AuI₄Rb₅ (I4/mmm), (001) biaxial strain, ε = +0.5% by PET-OMat-S (machine-learned potential) -> strain energy 0.183 meV atom⁻¹, average in-plane stress (tensile positive) 0.113 GPa
BaPtS (P6₃/mmc) by r²SCAN -> atomic volume 24 Å^3/atom
FLuO₃Se (P2₁/m) by HISS -> calculated minimum direct energy gap 6.305 eV
AlHPRb (P6₃mc), (0001) biaxial strain, ε = -1.5% by GGA-PBEsol -> lowest zone-center optical phonon frequency (negative if imaginary) 63.01 1/cm
Al₂GaP₃ (I4̄m2), (001) biaxial strain, ε = -1% by PBEsol+D3(BJ) -> atomic volume 20 Å^3/atom
InZn₂Zr (P4/mmm) by DFT-LDA -> formation energy per atom -0.4 eV per atom
AlRu₄Ti₃ (Pmmm) by vdW-DF3-opt1 -> electronic DOS in a window of about ±0.2 eV centered on the Fermi energy 0.362 states/eV per atom
CuNiSi₂Ti (I4̄m2) by GGA-PBEsol (remark: without LO-TO splitting) -> highest Γ-point phonon frequency 567 1/cm